First-principles data

Formula; Symmetry; Functional; ab-plane hole mass [m_0]; Hole mass parallel to the c-axis [m_0]
Sr2BiI; R-3m; r²SCAN+rVV10; 1.2; 1.9